TaMoCo5Pt (Amm2) was studied in DFT-PBEsol, where its DOS within ~0.4 eV of EF equals 0.870 states/eV per atom, its spin polarisation near the Fermi level equals -6.90 % and its largest local spin magnetic moment μ_spin equals 0.488 μB.
A neutral Pd-on-Sc antisite in Sc2Pd8Te (P4/mmm) (33-atom cell) was studied in HISS, where its DOS within ~0.4 eV of EF equals 0.290 states/eV per atom.